Calculated properties

| compound | symmetry | case | functional | Se–Al nearest-neighbour bond length for charge +1 [Å] | Se off-site displacement, q = +1 [Å] |
|---|---|---|---|---|---|
| ordered Sc₀.₁₂₅Al₀.₈₇₅N | Cm | Se(N) center, ordered-alloy cell, site 2a, Al coordination number 4, mean interatomic distance to these Al atoms 1.94 Å | HSE06 hybrid DFT | 2.33 | 0.11 |